K1 Tl1, film, in (11-20) orientation,, roughly 11 Å in thickness, outermost Tl sites occupied by Hg by HISS+SOC => theoretical VBM–CBM gap 0.0 eV